First-principles data

DFT (PBEsol) gives magnesium hexafluorozirconate (MgZrF₆) in Fm-3m a Poisson's ratio (Voigt–Reuss–Hill average) of 0.293, a longitudinal wave velocity of the polycrystalline aggregate of 6.502 km/s, a transverse acoustic velocity vT in polycrystalline form of 3.515 km/s and a θD from elastic constants of 464.3 K.

r2SCAN meta-GGA predicts that Ti₃Pd in Pm-3n has a Poisson's ratio (Voigt–Reuss–Hill average) of 0.365, a longitudinal wave velocity of the polycrystalline aggregate of 5.633 km/s, a transverse acoustic velocity vT in polycrystalline form of 2.601 km/s and a θD from elastic constants of 345.7 K.

DFT (PBEsol) predicts that NaRbTe in F-43m has a Poisson's ratio (Voigt–Reuss–Hill average) of 0.400 and a longitudinal wave velocity of the polycrystalline aggregate of 2.509 km/s.

DFT (PBEsol) gives HfAgInSn in Pmmm a Poisson's ratio (Voigt–Reuss–Hill average) of 0.337, a longitudinal wave velocity of the polycrystalline aggregate of 3.756 km/s, a transverse acoustic velocity vT in polycrystalline form of 1.863 km/s and a θD from elastic constants of 228.6 K.

HSE06 hybrid DFT gives SrMg₄Sc in F-43m a Poisson's ratio (Voigt–Reuss–Hill average) of 0.255, a longitudinal wave velocity of the polycrystalline aggregate of 5.186 km/s, a transverse acoustic velocity vT in polycrystalline form of 2.972 km/s and a θD from elastic constants of 327.5 K.

r2SCAN meta-GGA predicts that Sc₄P₃Se in Pm-3m has a Poisson's ratio (Voigt–Reuss–Hill average) of 0.219, a longitudinal wave velocity of the polycrystalline aggregate of 7.154 km/s, a transverse acoustic velocity vT in polycrystalline form of 4.290 km/s and a θD from elastic constants of 528.1 K.

DFT (PBEsol) predicts that NaBaScWO₆ in F-43m has a Poisson's ratio (Voigt–Reuss–Hill average) of 0.268, a longitudinal wave velocity of the polycrystalline aggregate of 6.702 km/s, a transverse acoustic velocity vT in polycrystalline form of 3.776 km/s and a θD from elastic constants of 532.2 K.

MACE-MPA-0 (machine-learned potential) predicts that lithium orthoantimonate (Li₃SbO₄) in P-43n has a Poisson's ratio (Voigt–Reuss–Hill average) of 0.362, a longitudinal wave velocity of the polycrystalline aggregate of 4.375 km/s, a transverse acoustic velocity vT in polycrystalline form of 2.032 km/s and a θD from elastic constants of 300.6 K.

DFT (PBEsol) gives NaPbIrH₆ in F-43m a Poisson's ratio (Voigt–Reuss–Hill average) of 0.336, a longitudinal wave velocity of the polycrystalline aggregate of 3.028 km/s, a transverse acoustic velocity vT in polycrystalline form of 1.504 km/s and a θD from elastic constants of 225.1 K.

DFT (PBEsol) predicts that CaYSb in P4/nmm has a Poisson's ratio (Voigt–Reuss–Hill average) of 0.237, a longitudinal wave velocity of the polycrystalline aggregate of 4.287 km/s, a transverse acoustic velocity vT in polycrystalline form of 2.516 km/s and a θD from elastic constants of 270.4 K.

DFT (PBEsol) gives WRhPt in Imm2 a Poisson's ratio (Voigt–Reuss–Hill average) of 0.286, a longitudinal wave velocity of the polycrystalline aggregate of 5.387 km/s, a transverse acoustic velocity vT in polycrystalline form of 2.949 km/s and a θD from elastic constants of 401.0 K.

r2SCAN meta-GGA predicts that magnesium sulfide (MgS) in F-43m has a Poisson's ratio (Voigt–Reuss–Hill average) of 0.342, a longitudinal wave velocity of the polycrystalline aggregate of 6.582 km/s, a transverse acoustic velocity vT in polycrystalline form of 3.224 km/s and a θD from elastic constants of 381.4 K.

DFT (PBEsol) gives AgTaWMo in Pm a Poisson's ratio (Voigt–Reuss–Hill average) of 0.380, a longitudinal wave velocity of the polycrystalline aggregate of 4.482 km/s, a transverse acoustic velocity vT in polycrystalline form of 1.975 km/s and a θD from elastic constants of 261.7 K.

optPBE-vdW predicts that Fr₂MoAgBr₆ in Fm-3m has a Poisson's ratio (Voigt–Reuss–Hill average) of 0.326, a longitudinal wave velocity of the polycrystalline aggregate of 2.652 km/s, a transverse acoustic velocity vT in polycrystalline form of 1.346 km/s and a θD from elastic constants of 138.8 K.